Zr(CH3)2Cp adsorbed on Si-terminated ZrSi2(021) (axes c < a < b) | rev-vdW-DF2 | shortest adsorbate-to-substrate Zr–Si bond distance: 2.71 Å | shortest Zr_ads–Zr_surf distance: 3.55 Å | shortest adsorbate-to-substrate C–Si bond distance: 1.98 Å | shortest adsorbate-to-substrate C–Zr bond distance: 2.79 Å | longest Zr-C bond length in the adsorbate: 2.67 Å | Zr-H bond length of the adsorbed species: 2.26 Å
Zr(NMe2)4 adsorbed on bare Si(100), with buckled dimers (p(2×2)), coverage 0.85 per nm², intact | r2SCAN+rVV10 | shortest Zr(adsorbate)-Si(surface) bond length: 3.03 Å | shortest N(adsorbate)-Si(surface) bond length: 1.84 Å | largest change in d(Zr–N) from the free to the adsorbed molecule: 0.320 Å | largest change in d(C–N) from the free to the adsorbed molecule: 0.036 Å